Computed values

HSE06 hybrid DFT gives CoTiO3 (R-3) (remark: not the ground state) a computed E_g of 3.42 eV. When it is measured, the band gap is 2.2 eV.

HSE06 hybrid DFT predicts that monoclinic Cd4SnSTe2Se2 (C2/m) (fixed Pb4SnSTe2Se2 cell) has a computed E_g of 0.77 eV.

LDA (VWN) predicts that tetragonal Ni6CoSi7 (P4/mmm) (fixed Ru6CoSi7 cell) has a computed E_g of 0.00 eV.

HSE06+D3 predicts that triclinic C8H8N18O8 (P-1) (+1% biaxial strain parallel to (001)) has a computed E_g of 2.93 eV.

AM05 gives cubic Ti2MoNi (Fm-3m) a computed E_g of 0.00 eV.

HSE06 hybrid DFT predicts that trigonal ScAgSe2 (P-3m1) has a computed E_g of 1.58 eV.

SCAN gives Ti4N3 (I4/mmm) a computed E_g of 0.00 eV.

HSE06 hybrid DFT gives cubic Fr2KAlCl6 (Fm-3m) a computed E_g of 5.90 eV.

PBEsol+SOC predicts that rhombohedral Mn2Pd4InSn (R-3m) (ferromagnetic (0001) sheets with alternating magnetization) has a computed E_g of 0.00 eV.

HSE06 hybrid DFT gives orthorhombic MnFe3 (Pmma) (under uniaxial strain of +1.5% in the [100] direction) a computed E_g of 0.00 eV.

mBEEF gives Ga2Al4N3As3 (Cm) (-1% uniaxial strain along [010]) a computed E_g of 0.00 eV.

r2SCAN meta-GGA predicts that monoclinic C4H7BrINTe2 (Cc) has a computed E_g of 1.91 eV.

HSE06 hybrid DFT predicts that orthorhombic Sb4N6S (Pnnm) has a computed E_g of 1.75 eV.

HSEsol predicts that tetragonal Na3TaSe4 (I-42m) has a computed E_g of 3.10 eV.

optB88-vdW predicts that Y2NiZnO6 (R-3) (on the lattice of Y2PdZnO6) has a computed E_g of 1.19 eV.

HSE06 hybrid DFT predicts that trigonal Au4Ga3Bi3 (P3m1) (ε_biax = +1% in the (0001) plane, all other strains zero) has a computed E_g of 0.00 eV.

HSE06 hybrid DFT predicts that tetragonal MgLaYAl (P42/mmc) has a computed E_g of 0.00 eV.

M06 predicts that CaZrSeO6 (P312) (+1.6% biaxial strain in the (11-20) plane) has a computed E_g of 4.67 eV.

HSE06 hybrid DFT gives trigonal In3AlNAs3 (P3m1) (+2.4% biaxial strain parallel to (0001)) a computed E_g of 0.00 eV.

HSE06 hybrid DFT gives orthorhombic ZrCoSi3 (Cmmm) a computed E_g of 0.00 eV.

DFT-LDA gives WO3 (P-421m) a computed E_g of 1.22 eV. In experiments on WO3 (P21/c), the band gap is 2.6 eV.

r2SCAN meta-GGA predicts that orthorhombic TaCoAg (Cmcm) (+1.6% [010] uniaxial strain, lateral dimensions fixed) has a computed E_g of 0.00 eV.

DFT-LDA gives tetragonal Zr2MoAg (P4/mmm) a computed E_g of 0.00 eV.

HSE06 hybrid DFT gives monoclinic Cu3AgO4 (P2) a computed E_g of 0.00 eV.